Simulation summary

With SevenNet-0 (machine-learned potential), we obtain for tetragonal HfPd4In3 (I4/mmm) (remark: doubtful: it relaxed to a cell whose proportions differ from the given one's by over 8%) a lowest zone-center optical phonon frequency (negative if imaginary) of 44.51 cm-1.
With rVV10, we obtain for CaPS3 (R-3) a lowest zone-center optical phonon frequency (negative if imaginary) of 47.86 cm-1.
Calculations on orthorhombic InGaSSe (Pmn2_1) with DFT-r2SCAN (remark: doubtful: it relaxed to a cell whose proportions differ from the given one's by over 8%) yield a lowest zone-center optical phonon frequency (negative if imaginary) of 45.56 cm-1.
Calculations on orthorhombic CuPtSb (Cmce) with MACE-MPA-0 (machine-learned potential) yield a lowest zone-center optical phonon frequency (negative if imaginary) of 41.51 cm-1.
Calculations on orthorhombic ordered Pt3Ge1.5Si0.5 (Amm2) with DFT-PBEsol yield a lowest zone-center optical phonon frequency (negative if imaginary) of 56.72 cm-1.
Calculations on orthorhombic CsRbTlBi (Imm2) with PET-OMat-S (machine-learned potential) yield a lowest zone-center optical phonon frequency (negative if imaginary) of 18.00 cm-1.
Calculations on Ca2W2N5 (C2/m) with PET-MAD-S 1.6 (machine-learned potential) yield a lowest zone-center optical phonon frequency (negative if imaginary) of -99.39 cm-1.
With DFT-PBEsol, we obtain for tetragonal ScCrO4 (I4_1/amd) a lowest zone-center optical phonon frequency (negative if imaginary) of 98.16 cm-1.
With DFT-PBEsol, we obtain for monoclinic InSbTe4 (C2/m) a lowest zone-center optical phonon frequency (negative if imaginary) of 38.76 cm-1.
Calculations on monoclinic Sc4NS (C2/m) with PET-OMat-S (machine-learned potential) yield a lowest zone-center optical phonon frequency (negative if imaginary) of 156.1 cm-1.
Calculations on monoclinic VNi2Te3 (P2_1/m) with rVV10 yield a lowest zone-center optical phonon frequency (negative if imaginary) of 53.37 cm-1.
With MACE-MPA-0+D3(BJ) (machine-learned potential), we obtain for orthorhombic LuScS2Br2 (Pmm2) a lowest zone-center optical phonon frequency (negative if imaginary) of 62.18 cm-1.
With PET-OMat-S (machine-learned potential), we obtain for Pb4Cd2S3Se3 (C2/m) a lowest zone-center optical phonon frequency (negative if imaginary) of -47.52 cm-1.
With SevenNet-0 (machine-learned potential), we obtain for tetragonal MnAg3S4 (I-42m) a lowest zone-center optical phonon frequency (negative if imaginary) of 46.17 cm-1.
With DFT-PBEsol, we obtain for monoclinic ordered WGe0.5Si1.5 (P2_1/m) a lowest zone-center optical phonon frequency (negative if imaginary) of 133.0 cm-1.
With DFT-PBEsol, we obtain for monoclinic Sc2Zr3C4 (C2/m) a lowest zone-center optical phonon frequency (negative if imaginary) of 167.7 cm-1.